DFT results

When V_Si–Al_Si in silicon-I (charge -2, spin 1/2, about C2h symmetry, nucleus: Si with 4 Si at 2.34 to 2.37 Å, 2.36 Å from the atom with the most spin, mean of 4 alike) is calculated with PBEsol on HSE06 geometries, the atomic spin population (Voronoi partitioning) is 0.020 electrons.

We ran PBE0-D3(BJ)//ωB97X-D3(BJ) on Br⁻ production by DEA to gas-phase RuCl3Br with RuCl3 as the neutral fragment (remark: not checked against measurements; a ground state's spin is unsure) and found that its thermochemical threshold at 0 K is -1.28 eV.

We ran rev-vdW-DF2 on the band of the antisymmetric C-H stretch of CH3 bonded to N (the lower in wavenumber of 2 such; 3 modes per cell) at the reacting site after the step N-H* + Hf(NEtMe)4 → N-Hf(NEtMe)3* + HNEtMe on NH2-terminated α-cristobalite SiO2(101) (4.9 NH2/nm²) (1.6 nm² cell) (remark: such values missed their lab check in r2SCAN+rVV10; one of several forms of this termination; the product may have lower forms) and found that its ω_harm (intensity-weighted mean) is 2880 cm^-1.

We ran transition-state theory on r²SCAN+rVV10 on the reaction [C2H3O2]* + AlMe3 → Me* + [C2H3O2]AlMe2* (AlMe3 = trimethylaluminium) at a full inhibitor layer of acetic acid (bound by AcOH + OH* → C2H3O2* + H2O; 5.4 per nm²) on amorphous Al2O3 with 7.2 OH per nm² (1.11 nm² cell, gas at 10 Pa) (remark: not checked against measurements; from a constrained structure, not a true saddle; one patch of a glass that a learned potential made; the product can fall back, so it assumes a further step that takes 1 s; the reference layer relaxed to a lower form; the slab has a lower form; with estimated vibrations) and found that its log10 of the site-normalized net reaction rate in s⁻¹ at 150 °C, with competing channels neglected is -18.0, its log10 of the site-normalized net reaction rate in s⁻¹ at 250 °C, with competing channels neglected is -16.5 and its log10 of the site-normalized net reaction rate in s⁻¹ at 350 °C, with competing channels neglected is -16.2.

We ran r²SCAN+rVV10 on polar orthorhombic (Pca21) ZrO2 with Ca on 9.38% of the cation sites and compensating vacancies on 4.69% of the O sites (stress-free, one quasi-random Zr29Ca3O61 cell) (remark: the polar phase is strongly distorted) and found that its effective coordination of Ca atoms is 6.5, its mean bond length around Ca is 2.329 Å, its effective coordination of Zr atoms is 6.4, its mean bond length around Zr is 2.135 Å, its effective coordination of O atoms is 3.3 and its mean bond length around O is 2.145 Å.

When the reaction Ni(tfac)* + Cl* → Ni vacancy + NiCl(tfac)(g) (tfac = trifluoroacetylacetonate) at a top Ni atom (originally bonded to 5 Cl) on NiCl2(10-14) (1.44 nm² cell) is calculated with HSE06-D3(BJ)//r²SCAN+rVV10 (remark: not checked against measurements), the energy to desorb the etch product is 2.77 eV.

When a Zn atom (bonded to 4 O; 2.35 Å from the defect) at interstitial H (charge +1; as a hydroxyl; nearest metals Ga at 2.2 Å, Zn at 2.3 Å, Zn at 2.4 Å, In at 3.1 Å and Ga at 3.1 Å) in amorphous InGaZnO4 of low density (4.75 g/cm³) is calculated with HSE06 on r²SCAN geometries (remark: such values missed their lab check; a learned potential made the glass; includes a lasting rearrangement of the glass), the ⁶⁷Zn quadrupole coupling constant (C_Q) is 12.3 MHz.

When a freestanding [2-1-10]-oriented nanowire, 1.21 nm in diameter, of tungsten carbide (WC) in P-6m2 (32 atoms per repeat, as W16C16) is calculated with RPBE on rescaled r²SCAN geometries (remark: functionals differ widely on its moments; its moments gain little, and may vanish with more k-points), the density of states at the Fermi level is 0.452 states/(eV atom).

When the reaction BO* → B* + O* on Al-terminated Al3Ta(110) is calculated with optB88-vdW//rev-vdW-DF2 (remark: not checked against measurements), the reaction energy for separately adsorbed reactants and products is 0.69 eV.

We ran DFT-r2SCAN on interfacial Al in the Mo(110)/SiO2(0001) coincidence interface (crystalline SiO2, α-quartz structure, O-terminated) (most stable site, one solute atom per 1.19 nm², matched at 17:6 surface cells, rotated by 4.7°, SiO2 strained by -0.9% and -4.3%) (remark: an idealized interface, with no sites tried inside the SiO2; the partner has distorted) and found that its smallest Al-O spacing around the Al solute is 1.84 Å, its Bader charge of the Al solute is 1.50 e and its Voronoi volume V_V of solute Al is 14.6 Å3.

We ran rev-vdW-DF2//r²SCAN+rVV10 on the etch reaction FeCl2(s) + PMe3(g) → FeCl2(PMe3)(g) of solid FeCl2 in C2/m (remark: only r2SCAN+rVV10 has a lab check's verdict) and found that its ΔE_rxn per atom removed (overall reaction) is 0.51 eV.

When an O atom (bonded to 1 In and 3 Zn; 2.74 Å from the defect) at interstitial H (charge +1; as a hydroxyl; nearest metals Zn at 2.5 Å, Zn at 2.5 Å, Zn at 2.6 Å, Zn at 2.6 Å and Zn at 2.6 Å) in amorphous In-Zn oxide (In:Zn = 1:3) is calculated with HSE06 on r²SCAN geometries (remark: such values missed their lab check; a learned potential made the glass; includes a lasting rearrangement of the glass), the nuclear quadrupole coupling constant C_Q of ¹⁷O is -3.10 MHz.